Within PBEsol, MoTaW2 (P4/mmm) (remark: without LO-TO splitting) is found to have a highest optical phonon frequency at Γ of 235 1/cm.